Computed values

Within r2SCAN+rVV10, the reaction Ru(tmm)(CO)3 → C7H5O3Ru* + H* (by C-H scission; Ru(tmm)(CO)3 = tricarbonyl(trimethylenemethane)ruthenium) at a full inhibitor layer of pyridine (bound by pyridine → C5H4N* + ½ H2; 4.6 per nm²) on bare Mo(110) (1.54 nm² cell) is found to have a transition-state Bader charge of the reacting Mo atom of 0.44 e, a transition-state Bader charge of the reacting C atom of -0.58 e and a transition-state Bader charge of the reacting H atom of -0.21 e.
Within r2SCAN+rVV10, the reaction MoCp2H2 → MoH(C5H5)2* + H* (MoCp2H2 = bis(cyclopentadienyl)dihydridomolybdenum) at a full inhibitor layer of (dimethylamino)trimethylsilane (bound by SiMe3(NMe2) → SiC5H14N* + ½ H2; 2.0 per nm²) on bare W(110) (1.48 nm² cell) (remark: the inhibitors move aside, over an unknown barrier) is found to have a transition-state Bader charge of the reacting Mo atom of 0.93 e and a transition-state Bader charge of the reacting H atom of -0.44 e.
The reaction O-H* + MoOF4 → O-MoF4(OH)* on amorphous HfO2 with 6.7 OH/nm² (A = 1.19 nm² per cell) was studied in r2SCAN+rVV10 (remark: one patch of a glass that a learned potential made; other bonds change too; the saddle may be that of another motion), where its transition-state Bader charge of the reacting Mo atom equals 3.09 e.
Within r2SCAN+rVV10, the reaction Mo(CO)5* + H2 → Mo(CO)4(H2)* + CO on amorphous Si3N4 with 4.3 NH2 and 4.3 NH per nm², carrying the product of Mo(CO)6 → Mo(CO)5* + CO (A = 1.16 nm² per cell) (remark: one patch of a glass that a learned potential made; the slab has a lower form) is found to have a transition-state Bader charge of the reacting Mo atom of 1.41 e and a transition-state Bader charge of the reacting C atom of 1.17 e.
Within r2SCAN+rVV10, the reaction O-H* + MoF6 → O-MoF5* + HF at a full inhibitor layer of ethanol (bound by EtOH + OH* → C2H5O* + H2O; 3.4 per nm²), less one molecule per cell, on amorphous SiO2 with 4.1 OH per nm² (1.45 nm² cell) (remark: one patch of a glass that a learned potential made; the slab has a lower form) is found to have a transition-state Bader charge of the reacting Mo atom of 3.19 e and a transition-state Bader charge of the reacting F atom of -0.68 e.